Computed values

free-standing (001) slab of monoclinic (P21/c) ZrO2 with 6 cation layers, 1 Ce (on Zr) per 54 Å² 2×1 cell, clean faces, dopants in the first cation layer by r²SCAN on r²SCAN+rVV10 geometries (remark: not checked against measurements) -> solution energy per Ce, taking up fluorite CeO2 and giving off monoclinic ZrO2 -0.311 eV per Ce, change in the vacuum level difference across the slab relative to the undoped slab (surface closer to the dopants minus surface farther away) -0.53 eV